amorphous InGaZnO4 (cooled at 3 K/ps), O atom (bonded to 1 In, 1 Ga and 1 Zn; 2.80 Å from the defect) at an O vacancy holding two H (charge 0; as two H on metals; the missing O was bonded to 1 In, 1 Ga and 2 Zn; nearest metals Ga at 1.9 Å, Zn at 2.2 Å, In at 2.4 Å, Zn at 2.5 Å and Ga at 3.5 Å) | r²SCAN (remark: such values missed their lab check; a learned potential made the glass) | ¹⁷O NMR quadrupolar coupling parameter C_Q 5.09 MHz | asymmetry parameter η of the electric field gradient tensor 0.43